{"formula": "Ti2NiSn (1 0 0) surface", "sg": "Ama2", "case": "4.6 Å film", "xc": "DFT (r2SCAN)", "calculated band gap [eV]": 0.00}
{"formula": "LuCu5", "sg": "I-4m2", "case": "under -2% of biaxial strain in the (001) plane", "xc": "BLYP", "density of states within about 0.4 eV of the Fermi level [states/eV per atom]": 0.449}
{"formula": "HfZrCN", "sg": "R3m", "case": "point defect Ti_Zr, 1 in 7", "xc": "vdW-DF-cx", "density of states within about 0.4 eV of the Fermi level [states/eV per atom]": 0.252}
{"formula": "Cu3Zr2Zn", "sg": "P-3m1", "xc": "DFT (LDA)", "remark": "doubtful: it includes the strain energy of another functional's geometry", "energy of mixing from CuZr and CuZn in the Pm-3m structure [meV/atom]": -57.34}
{"formula": "Cr3GeN (1 0 0) surface", "sg": "P-421m", "case": "10.6 Å film", "xc": "PET-MAD-S 1.6 (machine-learned potential)", "surface energy [J/m²]": 2.40}
{"formula": "LaBi2O4Cl", "sg": "P4/mmm", "case": "neutral O interstitial, 32-atom cell", "xc": "DFT (r2SCAN)", "remark": "doubtful: the moment doesn't fit the electron count, so bands are partly filled on this k-mesh", "net spin moment of the cell [μB]": 1.791, "largest spin moment on one atom [μB]": 0.584}
{"formula": "BiSbSeTe2", "sg": "R3m", "case": "isolated sheet, 2 layers", "xc": "PBE+D3(BJ)", "calculated band gap [eV]": 0.42}
{"formula": "ordered W0.5Mo0.5 (0 1 0) surface", "sg": "Cmmm", "case": "9.0 Å film", "xc": "DFT (PBE)", "remark": "doubtful", "density of states within about 0.2 eV of the Fermi level [states/eV per atom]": 0.907}
{"formula": "ordered PdGe0.5Si0.5 (1 0 0) surface", "sg": "Pmn21", "case": "3.5 Å film", "xc": "DFT (PBEsol)", "surface energy [J/m²]": 1.32}
{"formula": "ordered In0.25Ga0.75Se", "sg": "P3m1", "case": "point defect V_In^×, 32-atom cell, from the pure elements", "xc": "MACE-MPA-0+D3(BJ) (machine-learned potential)", "formation energy [eV]": 2.85}
{"formula": "hcp ruthenium metal (10-10) surface", "case": "14.0 Å film", "xc": "DFT (PBEsol)", "density of states within about 0.2 eV of the Fermi level [states/eV per atom]": 1.220}
{"formula": "MgLuYAl (1 1 0) surface", "sg": "F-43m", "case": "7.6 Å film", "xc": "DFT (PBEsol)", "mean distance to the nearest neighbour [Å]": 3.069, "distance between the film's outermost nuclei [Å]": 5.615, "shortest distance between two atoms [Å]": 3.042}
{"formula": "wurtzite CdO", "sg": "P63mc", "case": "(10-10) surface, 9.4 Å film", "xc": "DFT (r2SCAN)", "electron affinity [eV]": 5.07}
{"formula": "WMoS2Se2", "sg": "Pm", "case": "isolated sheet, 2 layers", "xc": "PBE+rVV10L", "electron affinity [eV]": 3.94}
{"formula": "ThCr2Si2-type BaRh2As2", "sg": "I4/mmm", "case": "(101) surface, 3.8 Å film", "xc": "DFT (PBEsol)", "work function [eV]": 4.37}
{"formula": "Sn2Si5C", "sg": "P-42m", "xc": "DFT (PBEsol)", "density [g/cm³]": 4.043, "mean distance to the nearest neighbour [Å]": 2.184, "lattice constant a [Å]": 5.344, "lattice constant c [Å]": 5.607, "mean distance from Sn to its 4 nearest neighbours [Å]": 2.554, "mean distance from C to its 4 nearest neighbours [Å]": 1.998}